Computed values

Compound & Symmetry & Method & Remark & Machine-learned force field (MLFF) energy of side-by-side H₂S dissociation products at MLFF-optimized geometries [eV] \\
\hline
Zn₁₅PdTe₁₅(0 1 0) surface & Pmn2₁, no. 31 & PET-MAD, on structures that it relaxed and DFT didn't & on (010), S next to Pd and Zn, H to Pd & -0.37 \\